a-SiO2 with an OH site density of 4.1 sites/nm², tetrakis(ethylmethylamido)hafnium adsorbed on a full inhibitor layer of (dimethylamino)trimethylsilane (bound by SiMe3(NMe2) + H* → SiC3H9* + C2H7N; 2.8 per nm²), in-plane cell area 1.45 nm², pressure of the gas 10 Pa by transition-state theory on rev-vdW-DF2//r²SCAN+rVV10 (remark: not checked against measurements; one patch of a glass that a learned potential made; the slab has a lower form; with estimated vibrations) → log10(θ) at adsorption-desorption equilibrium for the intact molecule, 250 °C, reactions ignored -11.5